DFT results

Calculations on Ag4InAl2 (P3m1) with r2SCAN yield a reflectivity for light of wavelength 450 nm of 77 %, a reflectivity for light of wavelength 550 nm of 76 %, a reflectivity for light of wavelength 633 nm of 74 % and a reflectivity for light of wavelength 650 nm of 74 %. With HSE06, we obtain for C14H10CoN8O2 (C2/m) a theoretical minimum direct band gap of 3.85 eV. With r2SCAN, we obtain for Zr4GaPN2 (P-6m2) an atomic volume of 15.7 Å^3/atom. With r2SCAN+rVV10, we obtain for BaSn3Te4 (Cmmm) a Ba 5p orbital occupancy per atom of 6.0, a VBM-referenced center of mass of the occupied Ba 5p partial DOS of -13.59 eV, a Sn 5s orbital occupancy per atom of 1.9, a VBM-referenced center of mass of the occupied Sn 5s partial DOS of -6.17 eV, a Sn 5p orbital occupancy per atom of 1.9 and a Te 5s orbital occupancy per atom of 1.8. Calculations on CaY2Au4Zn (R-3m) with r2SCAN yield a density of states at the Fermi level with spin-orbit coupling of 0.53 per eV per atom. With r2SCAN, we obtain for RuIrZnGa (F-43m) a closest Ir–Zn contact distance of 2.60 Å and a closest Ru–Ga contact distance of 2.60 Å. With r2SCAN, we obtain for BaMg9Zn3 (C2/m) a L* value of 91, a CIELAB a* of 0.00, a b* (CIELAB color) of 1 and a CIE 1976 a,b chroma of 1. With r2SCAN, we obtain for AgAu5Zn (P4/mmm) a ρλ along the worst axis of 12.3 ×10⁻¹⁶ Ω m². Calculations on Pt9CuIn2 (P4/mmm) with r2SCAN yield a Fermi-level DOS projected onto Pt 5d orbitals (per eV per Pt atom) of 0.96, a Fermi-level DOS projected onto Cu 3d orbitals (per eV per Cu atom) of 0.55, a Fermi-level DOS projected onto In 5s orbitals (per eV per In atom) of 0.24 and a Fermi-level DOS projected onto In 5p orbitals (per eV per In atom) of 0.15. With r2SCAN, we obtain for Y2RhSn4 (Amm2) an interband ε2 at 3 eV of 16 and an interband ε2 at 5 eV of 8.7. With r2SCAN + SOC, we obtain for FrPbI2Br (P4/mmm) a valence-band spin splitting of 0.00 meV, a valence-band spin-splitting constant of 0.00 eV Å, a conduction-band split-off energy of 1.64 eV, a conduction-band spin splitting of 0.00 meV and a spin-splitting coefficient α for conduction electrons of 0.00 eV Å. With r2SCAN+rVV10, we obtain for C18H18Bi2Br6S4 (P-1) a Bi 6s orbital occupancy per atom of 2.0, a VBM-referenced center of mass of the occupied Bi 6s partial DOS of -10.07 eV, a Bi 6p orbital occupancy per atom of 2.0, a C 2p orbital occupancy per atom of 3.2, a H 1s orbital occupancy per atom of 0.6 and a VBM-referenced center of mass of the occupied H 1s partial DOS of -5.86 eV. Calculations on MgNiO2 (R-3m) with r2SCAN+U yield a Ni 3d orbital occupancy per atom of 8.2, a VBM-referenced center of mass of the occupied Ni 3d partial DOS of -2.58 eV, an O 2p orbital occupancy per atom of 5.4 and a VBM-referenced center of mass of the occupied O 2p partial DOS of -2.80 eV. With r2SCAN+rVV10, we obtain for Rb3LiPu2Se6 (C2/m) a Rb 4p orbital occupancy per atom of 6.0, a VBM-referenced center of mass of the occupied Rb 4p partial DOS of -10.73 eV, a Pu 6d orbital occupancy per atom of 2.4, a Pu 5f orbital occupancy per atom of 5.1, a VBM-referenced center of mass of the occupied Pu 5f partial DOS of -1.26 eV and a Se 4p orbital occupancy per atom of 4.7. With r2SCAN, we obtain for CdVSbO6 (P-31c) a closest V–O contact distance of 1.88 Å, a closest Sb–O contact distance of 1.98 Å and a closest Cd–O contact distance of 2.33 Å. With r2SCAN, we obtain for TaV2Al (P4/mmm) a Ta 5d orbital occupancy per atom of 4.2, a band center ε_5d − EF of occupied Ta states of -2.13 eV, a V 3d orbital occupancy per atom of 3.9, a band center ε_3d − EF of occupied V states of -1.76 eV, an Al 3p orbital occupancy per atom of 2.5 and a band center ε_3p − EF of occupied Al states of -2.84 eV.